{"compound": "TiNbCo2Cu", "space_group": "Cmmm, no. 65", "method": "PET-OMat-S (machine-learned potential)", "ΔE vs. Pmc21 order [meV/atom]": 2.381}